DFT results

GGA-PBEsol gives a Cl_i center in 4H-SiC (4H polytype, charge +1) a shortest Cl–C interatomic distance of 1.68 Å, a bond-stretching force constant k between Cl and its nearest C neighbor of 21.9 eV/Å², a shortest Cl–Si interatomic distance of 2.03 Å, a bond-stretching force constant k between Cl and its nearest Si neighbor of 15.5 eV/Å², an interatomic distance r_Cl–C (2nd nearest C) of 2.22 Å and a k_stretch(Cl–C) for the 2nd closest C atom to Cl of 6.8 eV/Å².